a (100)-oriented Ti2RhSi2 surface (space group P4/mbm, #127) (12.2 Å thick film) was studied in r2SCAN meta-GGA, where its surface formation energy equals 2.35 J m-2.

Within DFT (PBEsol), an O dopant on a N site (O_N) (site 4 of 4) in Ti5Ta3N4 (space group P4mm, #99) (substitution level 1/16) is found to have a substitution energy of -1.11 eV.

Within PET-OMAD-S (machine-learned potential), a (11-20)-oriented SrPtWO6 surface (space group P312, #149) (5.2 Å thick film) is found to have a surface formation energy of 0.85 J m-2.

A neutral Al vacancy (V_Al) (site 2 of 4) in ordered Ga0.125Al0.875P (space group P-42m, #111) (64-atom supercell) was studied in HISS, where its calculated E_LUMO − E_HOMO equals 1.333 eV, its net magnetic moment of the simulation cell (spin only) equals 3 Bohr magnetons and its largest atomic spin magnetic moment equals 0.407 Bohr magnetons.